Calculated properties

We ran PBE on β-NaFeO2-type lithium indium diselenide and found that its volume is 27.1 Å³ per atom. When CdCrO3(SO4) [P21] is calculated with LDA, the formation energy is -1.71 eV per atom. When KAlTe2 [C2/c] is calculated with HSEsol, the computed band gap is 2.82 eV. As measured, Li2TiO3 (C2/c) has a formation enthalpy of -1670.7 kJ/mol, or -2.8859 eV/atom (298.15 K). We ran HSE06 on monoclinic lithium metatitanate and found that its formation energy is -2.75 eV per atom. When Cs3AuPbGe3 [P21/m] is calculated with r²SCAN+rVV10, the volume is 37.2 Å³ per atom. When TiTaS [P4/nmm] is calculated with r²SCAN+rVV10, the density is 8.66 g/cm³, the cohesive energy is 6.49 eV/atom and the states at Fermi level is 0.43 per eV per atom. Measurements on LiBF4 (P3121) find a density of 1.967 g/cm³. We ran HSE06 on LiBF4 (lithium tetrafluoroborate) [I-4] and found that its computed least direct gap is 10.26 eV, its density is 1.63 g/cm³ and its energy above competing phases is -93 meV/atom. We ran r²SCAN+rVV10 on SnClF (tin(II) chloride fluoride) [R-3] and found that its density is 4.17 g/cm³ and its cohesive energy is 3.66 eV/atom. When CaSn2F6 [Pmn21] is calculated with PBE, the formation energy is -2.79 eV per atom. When Lu3AlO6 [Cmc21] is calculated with HSE06, the formation energy is -3.53 eV per atom. We ran LAK on NaSrP [P63/mmc] and found that its net magnetic moment is 0.00 μB per atom. We ran HSEsol on K2TiSe3 [Cmcm] and found that its formation energy is -1.38 eV per atom. When delafossite LuAgO2 is calculated with HSE06, the computed band gap is 3.51 eV. We ran PBE on Pt4B3 [Cm] and found that its density is 13.86 g/cm³, its energy above competing phases is 98 meV/atom, its cohesive energy is 5.96 eV/atom and its states at Fermi level is 0.24 per eV per atom. We ran r2SCAN on YScNi2P2 [Pmn21] and found that its net magnetic moment is 0.00 μB per atom. When RaMn2Bi2 [P-3m1] is calculated with r2SCAN, the volume is 33.6 Å³ per atom. We ran r²SCAN+U on Co5O8 [R-3m] and found that its largest atomic moment is 2.36 μB, its magnetisation is 0.00 T and its lead of parallel spins over the best other order is -25 meV per magnetic atom. We ran r2SCAN on Tl3Fe4F13 [I4/mmm] and found that its volume is 13.5 Å³ per atom. When Cs2PdF6 [Fm-3m] is calculated with r²SCAN+rVV10, the density is 4.63 g/cm³, the energy above competing phases is -97 meV/atom and the cohesive energy is 3.65 eV/atom. Measurements on AgCl (Fm-3m) find a smallest direct gap of 5.15 eV (single crystal, direct transition at zone centre) and a density of 5.6 g/cm³ (cerargyrite). We ran HSE06 on rock-salt silver chloride and found that its computed least direct gap is 4.43 eV and its density is 5.40 g/cm³. When NiMnO3 [P21/m] is calculated with r²SCAN+rVV10, the formation energy is -1.66 eV per atom. When Tm2BeSiO6 [P21/c] is calculated with PBE (remark: 4f moments left out), the net magnetic moment is 0.00 μB per atom. We ran r2SCAN on Pt2Be [I4/mmm] and found that its shear modulus is 85.7 GPa and its Young's modulus is 230 GPa. We ran r2SCAN on MgSb2As2 [P21/c] and found that its volume is 27.2 Å³ per atom. When Si4ONH13 [P1] is calculated with r²SCAN+D4, the formation energy is -0.31 eV per atom. We ran PET-MAD corrected by r²SCAN on ZnSiO3 (zinc metasilicate) [Cmme] (temperature: 1200) and found that its mean linear thermal expansion from 300 K to 1200 K in dynamics under a potential corrected by DFT is -2.3 10⁻⁶/K, its largest less least expansion among the cell's axes, from 300 K to 1200 K, in dynamics under a potential corrected by DFT is 8.0 10⁻⁶/K and its size of the mean linear thermal expansion from 300 to 1200 K is 2.3 10⁻⁶/K. We ran r2SCAN on Li11Co2N7 [P1] and found that its lead of parallel spins over the best other order is -17 meV per magnetic atom. When BiBr3 (P21/c) is measured, the density is 5.7 g/cm³ (298 K). We ran r²SCAN+D4 on BiBr3 (bismuth bromide) [P63/mmc] and found that its density is 2.51 g/cm³ and its energy above competing phases is 139 meV/atom. We ran r2SCAN on Li3TcO4 [I-42m] and found that its formation energy is -1.93 eV per atom. When Cs3Co2O5 [Cm] is calculated with r²SCAN+U, the formation energy is -1.36 eV per atom. We ran HSEsol on NaMgSb [P63/mmc] and found that its net magnetic moment is 0.00 μB per atom. We ran r²SCAN+U on K3TiCl2F4 [P4/mmm] and found that its density is 2.44 g/cm³ and its energy above competing phases is 68 meV/atom.